Sc(Bi) in Bi2Ge3O9 (P63/m) (1/4 substitution) was studied in r2SCAN+rVV10, where its substitution energy equals -4.96 eV. Br substituting for Te (next to 6 Sn) in PbSnSeTe (R-3m) (1 in 8) was studied in r2SCAN, where its substitution energy equals -0.03 eV. Within HSE06, Al(In) (next to 2 S and 2 Se) in AgIn5S4Se4 (P-42m) (1/10 substitution) is found to have a substitution energy of -0.97 eV. Sn(In) (10-fold site) in BaLa3In2 (Pmc21) (1/8 substitution) was studied in WC (remark: doubtful: it includes the strain energy of another functional's geometry), where its substitution energy equals -0.79 eV. Ca(Ta) (13-fold site) in Ta2Se (P4/nmm) (1/16 substitution) was studied in r2SCAN+D3(BJ), where its substitution energy equals -0.58 eV. Within r2SCAN, P(O) (3-fold site) in M-type gadolinium tantalate (C2/c) (1/16 substitution) (remark: doubtful: it includes the strain energy of another functional's geometry) is found to have a substitution energy of 7.64 eV. Within r2SCAN+SOC, Sc(La) in La2Y2Zr3O12 (R-3) (1/4 substitution) (remark: doubtful: it includes the strain energy of another functional's geometry) is found to have a substitution energy of 0.43 eV. Within HSE06, Br substituting for Te (site 5 of 5) in MgHg4Te5 (Cm) (1 in 15) (remark: doubtful: it includes the strain energy of another functional's geometry) is found to have a substitution energy of 0.07 eV. Mo(Ti) in TiNbSi (P31m) (1/9 substitution) was studied in r2SCAN, where its substitution energy equals 0.95 eV. Zn(Cu) in chalcopyrite copper gallium diselenide (1/10 substitution) was studied in PET-MAD-S 1.6+D3(BJ) (machine-learned potential), where its substitution energy equals -0.49 eV. Au(Pt) (11-fold site) in Pt2Si (diplatinum silicide) (P31m) (1/18 substitution) was studied in r2SCAN (remark: doubtful: it includes the strain energy of another functional's geometry), where its substitution energy equals 0.65 eV. La(Ca) (8-fold site) in Ca4IrO6 (R-3c) (1/16 substitution) was studied in PBEsol, where its substitution energy equals -1.69 eV.